HSE06 on r2SCAN geometries predicts that the recoil ejection of H from the surface of Si(110) with one H on every top Si atom and 4.8 per nm² of further H added (PKA: outermost H with 1 H–Si bond to the surface, direction: outward normal, cell: 1.25 nm², temperature: 0 K) (remark: the same calculation in r2SCAN missed its lab check on differences between elements' cohesive energies) has a frozen-atom removal energy (to take neutral H far away with every atom frozen) of 3.80 eV.